First-principles data

| crystal | space group | theory | result |
|---|---|---|---|
| Ru2Al3 | I4/mmm | r2SCAN | electronic density of states near the Fermi level (within about 0.2 eV) 0.231 states/eV per atom; direction-averaged Drude plasma frequency 4.398 eV; Drude ħω_p (ab-plane component) 4.938 eV; Drude plasma energy ħω_p along the c axis 3.041 eV; orientation-averaged ρλ product 17.00 10⁻¹⁶ Ω m²; basal-plane ρλ 13.79 10⁻¹⁶ Ω m² |
| PdRh2 | Immm | LDA+SOC | electronic density of states near the Fermi level (within about 0.2 eV) 1.770 states/eV per atom |